Calculated properties

Task: estimate the DFT-PBEsol result for an ordered alloy with Be on 1 of 8 Ga sites in GaAs [F4̄3m] (neutral Ga₇BeAs₈ supercell, space group F4̄3m, uniaxial tension along [111], all other stress components relaxed).
Answer: σ_true (tension, ε = 1%) 1.11 GPa, σ_true (tension, ε = 2.5%) 2.75 GPa, σ_true (tension, ε = 5%) 5.40 GPa, σ_true (tension, ε = 7.5%) 7.91 GPa, σ_true (tension, ε = 10%) 10.2 GPa and σ_true (tension, ε = 12.5%) 11.9 GPa